Calculated properties

1. a-HfO₂ with a surface OH coverage of 6.7 per nm², reaction O-H* + Hf(NMe2)4 → O-Hf(NMe2)3* + HNMe2 (Hf(NMe2)4 = tetrakis(dimethylamido)hafnium) at a full inhibitor layer of phenylphosphonic acid (bound by PhPO3H2 + OH* → PC6H5O3* + H* + H2O; 3.3 per nm²), less one molecule per cell,, supercell area of 1.19 nm²: HSE06-D3(BJ)//r2SCAN+rVV10 (remark: not checked against measurements; one patch of a glass that a learned potential made) energy of the transition state with respect to the separated reactants -0.48 eV, activation energy E_a referenced to the adsorbed state 0.64 eV, inhibitor-induced shift in transition-state energy (inhibited minus uninhibited surface, each at its best site) 1.57 eV, energy change of reaction from isolated reactants to adsorbed products -1.40 eV, energy of the separated products relative to the separated reactants -2.49 eV
2. clean W(110), HfCl4 adsorbed on a full inhibitor layer of aniline (bound by aniline → C6H6N* + ½ H2; 2.7 per nm²), supercell area of 1.48 nm²: optB88-vdW//r2SCAN+rVV10 (remark: not checked against measurements) adsorption energy of the intact molecule, negative when bound -0.74 eV
3. bare Ru(0001), reaction Ru(EtCp)2 → C14H17Ru* + H* (by C-H scission; Ru(EtCp)2 = bis(ethylcyclopentadienyl)ruthenium) at a full inhibitor layer of 1-hexene (bound by BuCHCH2 → C6H11* + ½ H2; 4.4 per nm²), less one molecule per cell,, 1.57 nm² cell, gas at 10 Pa: transition-state theory on optB88-vdW//r2SCAN+rVV10 (remark: not checked against measurements; an unconfirmed saddle; with estimated vibrations) Arrhenius E_a of the reaction from the adsorbed state at 250 °C 0.58 eV, log10(k/s⁻¹) from the adsorbed state at 250 °C 7.3, log10 of the reverse rate constant in s⁻¹ at 250 °C 8.0, log10 of the fraction of impinging molecules that react at 250 °C -0.2
4. O-covered TiN(111) (1 ML O in the sites the next N layer would occupy), 1/3 of the O carrying H, dimethylbis(methylcyclopentadienyl)hafnium adsorbed, 1.62 nm² supercell, gas pressure 10 Pa: transition-state theory on optB88-vdW//r2SCAN+rVV10 (remark: not checked against measurements) log10 of the equilibrium fractional coverage by the intact molecule at 250 °C, ignoring reactions -3.4
5. amorphous SiO₂ with 4.1 OH nm⁻² after the reaction O-H* + WCl₅ → O-WCl₄* + HCl, H2 adsorbed, supercell area of 1.45 nm²: optB88-vdW//r2SCAN+rVV10 (remark: not checked against measurements; one patch of a glass that a learned potential made; the precursor's own reaction is doubtful; the slab has a lower form) adsorption energy of the intact molecule, negative when bound -0.09 eV
6. clean Cu(111), reaction Ru(chd)(CO)3 → Ru(CO)3* + chd* (Ru(chd)(CO)3 = tricarbonyl(1,3-cyclohexadiene)ruthenium) at a full inhibitor layer of pyridine (bound by pyridine → C5H4N* + ½ H2; 4.7 per nm²), less one molecule per cell,, 1.48 nm² supercell, gas pressure 10 Pa: transition-state theory on r2SCAN+rVV10 (remark: not checked against measurements; from a constrained structure, not a true saddle; the inhibitors move aside, over an unknown barrier; with estimated vibrations) Arrhenius E_a of the reaction from the adsorbed state at 250 °C 2.45 eV, log10 of the attempt frequency for reaction from the adsorbed state in s⁻¹ at 250 °C 14.1, log10(k/s⁻¹) from the adsorbed state at 250 °C -9.5, log10 of the reverse rate constant in s⁻¹ at 250 °C -10.8, log10 of the fraction of impinging molecules that react at 250 °C -22.2